First-principles data

Calculations on S on O's site next to a vacancy of O in monoclinic HfO2 in P21/c (charge +1, spin 1/2, on the O site with 3 Hf at a mean 2.08 Å and the O site with 3 Hf at a mean 2.08 Å, about C1 symmetry, nucleus: S with 4 Hf at 2.37 to 2.94 Å, part of the defect, 3.82 Å from the atom with the most spin) with PBEsol on HSE06 geometries yield a quadrupole coupling eQVzz/h of ³³S of 8.46 MHz and a net spin on the atom (in its Voronoi cell) of 0.077 electrons.
Calculations on the Ga_Ti defect in rutile titanium dioxide (total magnetization (μB): 2 for q = +1, 1 for q = 0) with HISS + one-dimensional multiphonon theory with HSE06 coupling (remark: depends on the cell's size; from an extrapolated curve; other routes probably dominate; such values missed their lab check badly, and real capture can be far faster) yield a direct multiphonon capture cross-section at 300 K (electron capture at charge +1) of 2.6e-24 cm².
Calculations on the Sn_C–N_C center in cubic carbon (C) in Fd3̄m (ground-state configuration in each charge state) with HSE06 yield a transition level above the valence band top at a hydrostatic volume change of -1.5% (+1/0) of 3.637 eV, a transition level above the valence band top at a hydrostatic volume change of +1.5% (+1/0) of 3.484 eV, a transition level above the valence band top at -2% biaxial strain in the (001) plane in the most favourable orientation (+1/0) of 3.258 eV, a transition level above the valence band top at +2% biaxial strain in the (001) plane in the most favourable orientation (+1/0) of 2.966 eV, a transition level above the valence band top at -1% strain under uniaxial stress along [110] in the most favourable orientation (+1/0) of 3.462 eV and a transition level above the valence band top at +1% strain under uniaxial stress along [110] in the most favourable orientation (+1/0) of 3.345 eV.
With HSE06 on r2SCAN geometries, we obtain for a Ga atom (neighbours O at 1.84, 1.85 and 1.85 Å; nearest metal Ga at 3.14 Å; 1.63 Å from the defect) with the most spin in its sphere at an O vacancy (charge +1; the missing O was bonded to 1 In and 2 Ga; nearest metals Ga at 1.6 Å, In at 1.8 Å, Ga at 2.6 Å, Ga at 3.3 Å and In at 3.4 Å) in non-crystalline In-Ga oxide of metal composition In:Ga = 1:2 (remark: not checked against measurements; a learned potential made the glass; this method's Ga and In couplings were 30 to 70% too small in two measured radicals; the isotropic part lacks core polarization; this form is never the stable one in HSE06) an isotropic ⁶⁹Ga hyperfine coupling of 1416 MHz, a principal ⁶⁹Ga hyperfine value (smallest in size) of 1349 MHz, a principal ⁶⁹Ga hyperfine value (middle in size) of 1351 MHz and a principal ⁶⁹Ga hyperfine value (largest in size) of 1547 MHz.
With RPBE//r2SCAN+rVV10, we obtain for the reaction Hf* + 4 F* + en(g) → Hf vacancy + HfF4(en)(g) (en = ethylenediamine) at a top Hf atom (originally bonded to 6 F) on (100) HfF₄ surface (A = 1.52 nm² per surface cell) (remark: not checked against measurements) an overall reaction energy per atom removed of -0.39 eV.
Calculations on a C atom (in C2H6OSSb; bonded to 3 H and C) of the adsorbed product of the step O-Sb(OEt)2* + H2S → O-Sb(OEt)(SH)* + EtOH (earlier: Sb(OEt)3 binds at O-H and loses OEt as EtOH) on α-cristobalite SiO2(101) with 4.9 single silanols per nm² (coverage 0.61 per nm²) with r2SCAN on r2SCAN+rVV10 geometries (remark: the product may have lower forms) yield a Bader charge of C (ground state) of 0.07 e.
Calculations on the Hf_Au defect in cubic purple plague (AuAl₂) in Fm3̄m (rich limits from the elemental reference phases or the onset of spontaneous vacancy formation, neglecting secondary compound phases) with PBEsol on r2SCAN geometries (remark: not checked against measurements) yield a solution energy (Au-rich, Hf from bulk Hf) of 3.81 eV and a solution energy (Al-rich, Hf from bulk Hf) of 2.45 eV.
Calculations on the Va_Al–N_O center in theta-alumina (charge -1, spin 1/2, on the Al site with 4 O at a mean 1.77 Å and the O site with 3 Al at a mean 1.79 Å, about C1 symmetry, nucleus: O with 3 Al at 1.76 to 1.89 Å, 3.12 Å from the atom with the most spin) with r2SCAN on HSE06 geometries (remark: this charge is never the stable one; in a test radical the isotropic part was over 25% off the all-electron value) yield an isotropic ¹⁷O hyperfine coupling a of -5.17 MHz and an axial ¹⁷O hyperfine coupling b (A∥ = a + 2b) of -2.91 MHz.
Calculations on the Li_Zn defect in inverse spinel zinc orthostannate in P4₁22 (lattice site of multiplicity 4 and Wyckoff letter a, bonded to 6 O, bond lengths averaging 2.12 Å) with DD-RSH-CAM (remark: this method missed its lab check on levels) yield an emission width at 300 K (electron capture at charge 0) of 0.73 eV.
With LAK on r2SCAN geometries, we obtain for an O atom (bonded to 3 In and 1 Ga; 2.47 Å from the defect) at an O vacancy (charge 0; the missing O was bonded to 4 In; nearest metals In at 1.8 Å, In at 2.0 Å, In at 2.4 Å, In at 2.7 Å and In at 3.6 Å) in amorphous oxide with a metal composition of In:Ga:Zn = 4:1:1 (remark: such values missed their lab check; a learned potential made the glass; it may ionize in a larger cell) a quadrupole coupling C_Q of ¹⁷O of -1.83 MHz.
With r2SCAN+rVV10, we obtain for the reaction Si-O + HF → Si-F + H-O of one molecule with one Si-O bond in a-Na₂Si₂O₅ (site selected as typical, Si–O distance 1.64 Å, first shell of 4 O for the attacked Si and 2 Si for the leaving O, Si–O–Si = 130°) (remark: not checked against measurements; a learned potential made the glass; other bonds change too; the search is unsure in glasses with a metal) an energy of the molecule beside the bond before it reacts (relative to the free gas and the empty glass) of -1.15 eV.
With HISS, we obtain for the Sn_Mg defect in cubic magnesium oxide (MgO) in Fm3̄m (total magnetization (μB): 1 for q = +1, 0 for q = 0) (remark: one charge is never the lowest (negative U); such values missed their lab check) a vertical emission energy if radiative (electron capture at charge +1) of 1.18 eV, a vertical photoionization energy (electron release from charge 0) of 4.21 eV, a vertical emission energy if radiative (hole capture at charge 0) of 3.60 eV and a vertical photoionization energy (hole release from charge +1) of 6.63 eV.